Calculated properties

DFT-r2SCAN predicts that Ag6 Ge1 Mg1 (P4/mmm, tetragonal) has an electric field gradient (EFG) Vzz at magnesium nuclei of -0.51 ×10²¹ V/m², a quadrupole asymmetry parameter for magnesium of 0.00, a Mg quadrupolar coupling constant CQ (absolute value) of 2.48 MHz, a highest nuclear quadrupole resonance frequency of magnesium of 0.743 MHz, an electric field gradient (EFG) Vzz at germanium nuclei of -1.86 ×10²¹ V/m² and a quadrupole asymmetry parameter for germanium of 0.00.
DFT-r2SCAN predicts that Al1 Co3 Ge4 Y2 (P-4m2, tetragonal) has an electric field gradient (EFG) Vzz at yttrium nuclei of 3.18 ×10²¹ V/m², a quadrupole asymmetry parameter for yttrium of 0.24, an electric field gradient (EFG) Vzz at aluminum nuclei of -0.23 ×10²¹ V/m², a quadrupole asymmetry parameter for aluminum of 0.00, an Al quadrupolar coupling constant CQ (absolute value) of 0.816 MHz and a highest nuclear quadrupole resonance frequency of aluminum of 0.245 MHz.
r2SCAN+U predicts that FeSb4O12 (P1) has an electric field gradient (EFG) Vzz at iron nuclei of 4.29 ×10²¹ V/m² and a quadrupole asymmetry parameter for iron of 0.57.
DFT-r2SCAN gives C2 Fe1 La2 (Pnma, orthorhombic) an electric field gradient (EFG) Vzz at iron nuclei of 4.74 ×10²¹ V/m² and a quadrupole asymmetry parameter for iron of 0.23.
DFT-r2SCAN predicts that Au9 Ca2 Zn3 (C222, orthorhombic) has an electric field gradient (EFG) Vzz at calcium nuclei of 0.51 ×10²¹ V/m², a quadrupole asymmetry parameter for calcium of 0.07, a Ca quadrupolar coupling constant CQ (absolute value) of 0.504 MHz and a highest nuclear quadrupole resonance frequency of calcium of 0.108 MHz.
r2SCAN+rVV10 gives Br4 Hg1 Pb1 (C2/m, monoclinic) an electric field gradient (EFG) Vzz at lead nuclei of 6.20 ×10²¹ V/m² and a quadrupole asymmetry parameter for lead of 0.73.
DFT-r2SCAN predicts that In5 Pr1 Rh1 (P4/mmm, tetragonal) has an electric field gradient (EFG) Vzz at rhodium nuclei of -0.48 ×10²¹ V/m² and a quadrupole asymmetry parameter for rhodium of 0.00.
DFT-r2SCAN predicts that Ir6 Ti1 Zr5 (C2/m, monoclinic) has an electric field gradient (EFG) Vzz at titanium nuclei of 1.06 ×10²¹ V/m², a quadrupole asymmetry parameter for titanium of 0.77, a Ti quadrupolar coupling constant CQ (absolute value) of 6.35 MHz and a highest nuclear quadrupole resonance frequency of titanium of 1.27 MHz.